Simulation summary

Al5PAs4 (R3m), (11-20) surface, 8.0 Å film / hybrid DFT (HSE06) / VBM depth below vacuum 5.90 eV
monoclinic SnSSe (P2_1/m, #11), nanosheet, 1 monolayer / DFT-LDA / VBM depth below vacuum 6.33 eV
In2S3 (R-3c), (0001) surface, 11.7 Å film / HSE06+D3(BJ) / VBM depth below vacuum 7.41 eV
alpha-tin monosulfide, nanosheet, 1 monolayer / hybrid DFT (HSE06) / VBM depth below vacuum 5.04 eV; vs lab value: SnS (Pnma): ionisation energy 4.71 eV (single crystal, 300 K, XPS)
gray arsenic, nanosheet, 1 monolayer / DFT-LDA / VBM depth below vacuum 5.40 eV
Y2Sc2InN5 (C2/m), (100) surface, 14.4 Å film / hybrid DFT (HSE06) / VBM depth below vacuum 3.11 eV
orthorhombic strontium zirconate (Pnma, #62), (100) facet, 8.7 Å thin film / DFT (PBEsol) / VBM depth below vacuum 5.91 eV
PbSe (Cmcm), sheet, 3 layers / DFT (r2SCAN) / VBM depth below vacuum 4.59 eV
SnPtTe4, (110)-oriented slab, roughly 11 Å in thickness, a {100} face of the cubic parent, outermost platinum substituted with titanium / hybrid DFT (HSE06) / VBM depth below vacuum 5.38 eV
rhombohedral ordered Cd0.5Zn0.5Se0.5Te0.5 (R3m, #160), (11-20) facet, 6.4 Å thin film / PBE+D3 / VBM depth below vacuum 5.42 eV
GaN (gallium nitride), (10-10)-oriented slab, t ≈ 8 Å, outermost Ga atoms replaced with Al / DFT-LDA / VBM depth below vacuum 5.71 eV
rhombohedral CaZnO2 (R-3m, #166), (11-20) facet, 8.0 Å thin film / DFT (PBEsol) / VBM depth below vacuum 4.03 eV